DFT results

| Formula | Symmetry | Theory | Principal component of the electric field gradient at the nickel site [×10²¹ V/m²] | Quadrupole asymmetry parameter for nickel | Magnitude of e²qQ/h at the Ni site [MHz] | Position of the highest-frequency peak in the nickel NQR spectrum [MHz] | Principal component of the electric field gradient at the palladium site [×10²¹ V/m²] | Quadrupole asymmetry parameter for palladium |
|---|---|---|---|---|---|---|---|---|
| NiPd₄Cu₄ | I4/mmm, #139 | DFT (r2SCAN) | -4.81 | 0.00 | 18.9 | 9.43 | 3.12 | 0.65 |